DFT results

compound & symmetry & system & functional & remark & result & experiment \\
\hline
Ta2O5 & Cmmm, orthorhombic & (010) face, 6.5 Å film & vdW-DF & - & ionization potential 5.56 eV & - \\
C40 NbSi2 & P6422 & (0001) surface, 17.5 Å film & PET-OMAD-S (machine-learned potential) & - & surface energy 2.13 J/m² & - \\
GaAlAs2 & Pmn21 & (100) surface, 6.0 Å film & HSE06@PBE & - & ionization potential 5.61 eV & - \\
TiN & - & (110) face, 7.5 Å film & PBEsol & - & density of states within about 0.2 eV of the Fermi level 0.490 states/eV per atom & - \\
Nb2SSe3 & P-6m2 & neutral H interstitial, 36-atom cell & LDA & doubtful & density of states within about 0.4 eV of the Fermi level 0.641 states/eV per atom & - \\
Al2CS & R3m, rhombohedral & (11-20) face, 5.2 Å film & HSE06 & doubtful: the step to a band edge, which was taken from another method's bands, may not hold here & calculated smallest direct gap 0.725 eV & - \\
Al4HfZrC5 & Cm, monoclinic & - & RPBE & - & density of states within about 0.4 eV of the Fermi level 0.155 states/eV per atom & - \\
ThS & Fm-3m & - & r2SCAN & - & lattice constant a 5.724 Å; density 9.353 g/cm³; mean distance to the nearest neighbour 2.862 Å; shortest distance between two atoms 2.862 Å & a = 5.69 Å (B1), density 9.51 g/cm³ (NaCl type, X-ray density, X-ray diffraction) \\
PbZrBr6 & P312, trigonal & 2D form, 1 layer & rev-vdW-DF2 & - & electron affinity 4.41 eV & - \\
SnGeH & - & 2D form, with F for the outermost H & LDA & - & electron affinity 7.10 eV & - \\
GeBi2Te4 & - & Br at the Te position (Br_Te) (next to 6 Bi) in a sheet, under +3% of biaxial strain in its plane, 25% Br & WC & doubtful & work function 4.06 eV & - \\
Ba2N & R-3m & (11-20) surface, 7.9 Å film & LDA & doubtful & density of states within about 0.2 eV of the Fermi level 0.161 states/eV per atom & - \\
ZrTaC2 & R-3m, rhombohedral & (11-20) face, 9.6 Å film & PBE & - & calculated band gap 0.00 eV & - \\
B20 CoSi & P213 & (001) surface, 13.2 Å film & LAK & doubtful: it includes the strain energy of another functional's geometry & surface energy 1.92 J/m² & - \\
Mg3ZnSe4 & P-43m, cubic & - & PET-OMAD-S (machine-learned potential) & - & transverse speed of sound in a polycrystal 2.040 km/s; elastic Debye temperature 233.2 K & - \\
zinc-blende ZnSe & F-43m & (110) surface, 10.0 Å film & revPBE+D3(BJ) & - & ionization potential 5.54 eV & ionisation energy 6.82 eV ((110) face, photothreshold) \\